DFT results

At the LC-ωPBE-D3(BJ)/SMD//B3LYP-D4 level, the aqueous cleavage of the Si-O bond of SiH-O at a corner of the cage Si4O6, whose other corners bear H (a cluster model of hydrogen silsesquioxane) by OH⁻ (3 further explicit waters, etchant at 1 mol/L, associative path) (remark: this method missed its lab check) shows a Gibbs energy of the reactant complex relative to the separated reactants (25 °C) of 41.6 kJ/mol, a Gibbs energy of the first intermediate relative to the separated reactants (adduct, 25 °C) of 32.8 kJ/mol, a Gibbs energy of the second intermediate relative to the separated reactants (adduct, 25 °C) of -27.0 kJ/mol, a Gibbs energy of the third transition state relative to the separated reactants (Si-O breaks, 25 °C) of -18.3 kJ/mol and a Gibbs energy of the product complex relative to the separated reactants (25 °C) of -86.0 kJ/mol.
According to PBE0-D3(BJ)/SMD//B3LYP-D4, the aqueous cleavage of the Si-O bond of Si-OH at a corner of the cube Si8O12, whose other corners bear H (a cluster model of SiO2) by HF (3 added explicit waters, c(etchant) = 1 mol/L, along the associative path) (remark: this method missed its lab check) has a Gibbs energy of the reactant complex relative to the separated reactants (25 °C) of 18.4 kJ/mol, a Gibbs energy of the intermediate relative to the separated reactants (adduct, 25 °C) of 20.8 kJ/mol, a Gibbs energy of the second transition state relative to the separated reactants (Si-O breaks, 25 °C) of 53.0 kJ/mol and a Gibbs energy of the product complex relative to the separated reactants (25 °C) of 20.1 kJ/mol.
At the ωB97M-V/C-PCM//B3LYP-D4 level, the aqueous oxidation of the Ge-Si bond of Ge(GeH3)(SiH3)(OH)-SiH3 (a cluster model of SiGe) by H2O2 (3 further explicit waters, etchant at 1 mol/L, multistep oxidation) (remark: this method missed its lab check) shows a Gibbs energy of the reactant complex relative to the separated reactants (25 °C) of 23.3 kJ/mol, a Gibbs energy of the first transition state relative to the separated reactants (Si-O forms and 2 H transfers, 25 °C) of 83.5 kJ/mol, a Gibbs energy of the first intermediate relative to the separated reactants (with the bond whole, 25 °C) of 44.5 kJ/mol, a Gibbs energy of the second intermediate relative to the separated reactants (with the bond broken and nothing in its place, 25 °C) of 41.0 kJ/mol, a Gibbs energy of the third transition state relative to the separated reactants (Ge-O forms and O-O breaks, 25 °C) of 66.5 kJ/mol and a Gibbs energy of the product complex relative to the separated reactants (25 °C) of -425.9 kJ/mol.
According to ωB97M-V/C-PCM//B3LYP-D4, the aqueous cleavage of the Si-N bond of Si(OH)3-NHSiH3 (a cluster model of silicon nitride) by H3PO4 with H3O⁺ (3 further explicit waters, etchant at 1 mol/L, its parts already together, associative path) (remark: this method missed its lab check) has a Gibbs energy of the reactant complex relative to the separated reactants (25 °C) of 1.7 kJ/mol, a Gibbs energy of the first transition state relative to the separated reactants (Si-O forms, 25 °C) of 31.8 kJ/mol, a Gibbs energy of the intermediate relative to the separated reactants (adduct, 25 °C) of -8.4 kJ/mol, a Gibbs energy of the second transition state relative to the separated reactants (Si-N breaks, 25 °C) of 5.2 kJ/mol and a Gibbs energy of the product complex relative to the separated reactants (25 °C) of -63.7 kJ/mol.
At the LC-ωPBE-D3(BJ)/SMD//B3LYP-D4 level, aqueous Si–N bond cleavage by F⁻ at a SiH-NH corner site of the Si₄(NH)₆ cage model of silicon nitride (other corners H-terminated) (3 added explicit waters, c(etchant) = 1 mol/L, along the associative path) (remark: this method missed its lab check) shows a Gibbs energy of the reactant complex relative to the separated reactants (25 °C) of 30.3 kJ/mol, a Gibbs energy of the first transition state relative to the separated reactants (Si-F forms, 25 °C) of 53.7 kJ/mol, a Gibbs energy of the first intermediate relative to the separated reactants (adduct, 25 °C) of 35.4 kJ/mol, a Gibbs energy of the second transition state relative to the separated reactants (H transfer, 25 °C) of 48.3 kJ/mol, a Gibbs energy of the second intermediate relative to the separated reactants (adduct, 25 °C) of 39.6 kJ/mol and a Gibbs energy of the product complex relative to the separated reactants (25 °C) of -43.7 kJ/mol.
According to LC-ωPBE-D3(BJ)/SMD//B3LYP-D4, Si-Ge bond breaking by F⁻(aq) in SiGe modeled as a Si(SiH₃)₂(OH)-GeH₃ cluster (3 added explicit waters, c(etchant) = 1 mol/L, along the associative path) (remark: this method missed its lab check) has a Gibbs energy of the reactant complex relative to the separated reactants (25 °C) of 19.4 kJ/mol, a Gibbs energy of the first transition state relative to the separated reactants (Si-F forms, 25 °C) of 56.6 kJ/mol, a Gibbs energy of the first intermediate relative to the separated reactants (adduct, 25 °C) of 40.4 kJ/mol, a Gibbs energy of the second intermediate relative to the separated reactants (with the bond broken and a new group on the center, 25 °C) of 50.3 kJ/mol, a Gibbs energy of the third transition state relative to the separated reactants (H transfer, 25 °C) of 65.8 kJ/mol and a Gibbs energy of the product complex relative to the separated reactants (25 °C) of -27.0 kJ/mol.
According to r²SCAN-D4/SMD//B3LYP-D4, aqueous Si-C bond breaking with water as the reactant (Si(OH)₃-CH₂SiH₃ cluster for SiC or SiCO) (model with 3 extra explicit waters, reacting associatively in pure water) (remark: this method missed its lab check) has a Gibbs energy of the reactant complex relative to the separated reactants (25 °C) of 6.9 kJ/mol, a Gibbs energy of the intermediate relative to the separated reactants (adduct, 25 °C) of 96.7 kJ/mol, a Gibbs energy of the second transition state relative to the separated reactants (Si-C breaks and 2 H transfers, 25 °C) of 166.6 kJ/mol and a Gibbs energy of the product complex relative to the separated reactants (25 °C) of -74.8 kJ/mol.
According to ωB97M-V/C-PCM//B3LYP-D4, the aqueous cleavage of the Si-O bond of Si(OSiH3)F2-OSiH3 (a cluster model of SiO2) by water (helped by acetic acid) (3 added explicit waters, c(etchant) = 1 mol/L, along the associative path) (remark: this method missed its lab check) has a Gibbs energy of the reactant complex relative to the separated reactants (25 °C) of 37.2 kJ/mol, a Gibbs energy of the first transition state relative to the separated reactants (Si-O forms, 25 °C) of 49.1 kJ/mol, a Gibbs energy of the first intermediate relative to the separated reactants (adduct, 25 °C) of 31.7 kJ/mol, a Gibbs energy of the second transition state relative to the separated reactants (2 H transfers, 25 °C) of 57.1 kJ/mol, a Gibbs energy of the second intermediate relative to the separated reactants (adduct, 25 °C) of 44.3 kJ/mol and a Gibbs energy of the third transition state relative to the separated reactants (H transfer, 25 °C) of 56.5 kJ/mol.
At the PBE0-D3(BJ)/SMD//B3LYP-D4 level, Si–Ge bond cleavage in SiH₂(GeH₃)-GeH₃ (SiGe cluster model) by HF with HCl in aqueous solution (microsolvated by 3 additional H2O, c(preassociated etchant) = 1 mol/L, direct path without an adduct) (remark: this method missed its lab check) shows a Gibbs energy of the reactant complex relative to the separated reactants (25 °C) of 31.0 kJ/mol, a Gibbs energy of the transition state relative to the separated reactants (Si-F forms, Si-Ge breaks and 3 H transfers, 25 °C) of 119.9 kJ/mol and a Gibbs energy of the product complex relative to the separated reactants (25 °C) of -20.9 kJ/mol.
At the ωB97M-V/SMD//B3LYP-D4 level, the aqueous cleavage of the Si-O bond of Si(OSi(OH)3)(OH)2-OSi(OH)3 (a cluster model of SiO2) by HF with H3O⁺ (microsolvated by 3 additional H2O, c(preassociated etchant) = 1 mol/L, associative path) (remark: this method missed its lab check) shows a Gibbs energy of the reactant complex relative to the separated reactants (25 °C) of 15.4 kJ/mol, a Gibbs energy of the first transition state relative to the separated reactants (Si-F forms and H transfer, 25 °C) of 54.4 kJ/mol, a Gibbs energy of the first intermediate relative to the separated reactants (adduct, 25 °C) of 20.1 kJ/mol, a Gibbs energy of the second intermediate relative to the separated reactants (adduct, 25 °C) of 45.8 kJ/mol, a Gibbs energy of the third intermediate relative to the separated reactants (adduct, 25 °C) of 34.1 kJ/mol and a Gibbs energy of the fourth transition state relative to the separated reactants (Si-O breaks, 25 °C) of 34.5 kJ/mol.
At the PBE0-D3(BJ)/SMD//B3LYP-D4 level, the cleavage of the Si–O bond by NH₃ in water for the Si(OH)₃-OSiH₃ cluster model of SiO₂ (3 added explicit waters, c(etchant) = 1 mol/L, along the associative path) (remark: this method missed its lab check) shows a Gibbs energy of the reactant complex relative to the separated reactants (25 °C) of 16.0 kJ/mol, a Gibbs energy of the first transition state relative to the separated reactants (Si-N forms, 25 °C) of 54.0 kJ/mol, a Gibbs energy of the intermediate relative to the separated reactants (adduct, 25 °C) of 40.9 kJ/mol, a Gibbs energy of the second transition state relative to the separated reactants (Si-O breaks, 25 °C) of 107.9 kJ/mol and a Gibbs energy of the product complex relative to the separated reactants (25 °C) of 68.6 kJ/mol.
At the r²SCAN-D4/SMD//B3LYP-D4 level, the aqueous cleavage of the Si-C bond of Si(OH)3-CH2Cl (a cluster model of a low-k film, as made or after a plasma) by HF (3 added explicit waters, c(etchant) = 1 mol/L, along the associative path) (remark: this method missed its lab check) shows a Gibbs energy of the reactant complex relative to the separated reactants (25 °C) of 10.4 kJ/mol, a Gibbs energy of the first transition state relative to the separated reactants (Si-F forms and 2 H transfers, 25 °C) of 47.4 kJ/mol, a Gibbs energy of the intermediate relative to the separated reactants (adduct, 25 °C) of 30.9 kJ/mol, a Gibbs energy of the second transition state relative to the separated reactants (Si-C breaks and 2 H transfers, 25 °C) of 133.4 kJ/mol and a Gibbs energy of the product complex relative to the separated reactants (25 °C) of -106.2 kJ/mol.
According to PBE0-D3(BJ)/SMD//B3LYP-D4, Si-N bond breaking by acid hydrolysis (H₃O⁺ in water, Si3N4 cluster model Si(NH₂)₂F-NHSiH₃) (2 added explicit waters, c(etchant) = 1 mol/L, along the associative path) (remark: this method missed its lab check) has a Gibbs energy of the reactant complex relative to the separated reactants (25 °C) of -18.6 kJ/mol, a Gibbs energy of the first transition state relative to the separated reactants (Si-O forms, 25 °C) of -4.8 kJ/mol, a Gibbs energy of the first intermediate relative to the separated reactants (adduct, 25 °C) of -24.0 kJ/mol, a Gibbs energy of the second transition state relative to the separated reactants (3 H transfers, 25 °C) of -19.6 kJ/mol, a Gibbs energy of the second intermediate relative to the separated reactants (adduct, 25 °C) of -81.4 kJ/mol and a Gibbs energy of the third transition state relative to the separated reactants (Si-O forms, 25 °C) of -53.1 kJ/mol.
According to PBE0-D3(BJ)/SMD//B3LYP-D4, the aqueous-phase hydrolysis of the In-N linkage by water in the In(OH)₂(H₂O)-NHIn(OH)₂(H₂O) cluster representing InN (hydrolysis pathway, in pure water, 3 extra water molecules treated explicitly) (remark: this method missed its lab check; includes the metal's uptake of water; the metal may hold too few waters; forms with a further bridge, which can be much lower, were left out) has a Gibbs energy of the reactant complex relative to the separated reactants (25 °C) of -28.1 kJ/mol, a Gibbs energy of the transition state relative to the separated reactants (In-N breaks, 25 °C) of 28.7 kJ/mol and a Gibbs energy of the product complex relative to the separated reactants (25 °C) of -26.7 kJ/mol.
At the r²SCAN-D4/SMD//B3LYP-D4 level, acid hydrolysis of the Si–O bond in the SiO₂ cluster model Si(OH)₃-OSi(OH)₃ by aqueous H₃O⁺ (3 added explicit waters, c(etchant) = 1 mol/L, along the associative path) (remark: this method missed its lab check; probably too high, as the hydronium must stay beside the bond) shows a Gibbs energy of the reactant complex relative to the separated reactants (25 °C) of 14.8 kJ/mol, a Gibbs energy of the first transition state relative to the separated reactants (Si-O forms and H transfer, 25 °C) of 83.6 kJ/mol, a Gibbs energy of the intermediate relative to the separated reactants (adduct, 25 °C) of 79.0 kJ/mol, a Gibbs energy of the second transition state relative to the separated reactants (Si-O breaks and H transfer, 25 °C) of 80.1 kJ/mol and a Gibbs energy of the product complex relative to the separated reactants (25 °C) of 38.4 kJ/mol.
At the ωB97M-V/SMD//B3LYP-D4 level, aqueous-phase HCl attack cleaving the Zr–N linkage of the Zr(OH)₃-NH₂ cluster representing an oxidized zirconium nitride surface (3 additional explicit water molecules, 1 M preassociated etchant, incoming ligand binds to the metal first) (remark: this method missed its lab check; includes the metal's uptake of water; the metal may hold too few waters) shows a Gibbs energy of the reactant complex relative to the separated reactants (25 °C) of -145.4 kJ/mol, a Gibbs energy of the first transition state relative to the separated reactants (Zr-Cl forms, 25 °C) of -108.8 kJ/mol, a Gibbs energy of the intermediate relative to the separated reactants (with the bond whole and a new group other than water on the metal, 25 °C) of -143.5 kJ/mol, a Gibbs energy of the second transition state relative to the separated reactants (Zr-N breaks, 25 °C) of -87.0 kJ/mol and a Gibbs energy of the product complex relative to the separated reactants (25 °C) of -137.0 kJ/mol.